Simulation summary

r²SCAN+rVV10 run on adsorbate-free Pt(111), surface Pt atom (bonded to H and 9 Pt, and to Si of the adsorbate; 0.2 Å above the adsorbate-free surface's top heavy atom) beside reacted SiHMe3 (split into C3H9Si (on Pt) and H (on Pt)), at a coverage of 0.94/nm² (remark: other products may be lower) finished: bond length Pt-H = 1.87 Å, shortest bond length Pt-Pt = 2.74 Å, longest bond length Pt-Pt = 2.97 Å, bond length Pt-Si (to the adsorbate) = 2.37 Å